Calculated properties

RPBE ΔSCF on r2SCAN+rVV10 geometries gives a C atom (in C7H5O2Ru; bonded to H, 2 C and Ru; one of 5 alike) of reacted RuCpEt(CO)2 (split into C7H5O2Ru (on Ru) and C2H5 (on Ru)) on Ru(0001), with a quarter layer of O in hcp hollows (2×2) (coverage 0.99 per nm²) (remark: its lab check passed, but had no case like this; other products may be lower) a C 1s core-electron binding energy (CEBE) from EF on a scale anchored to one measured line of 284.69 eV.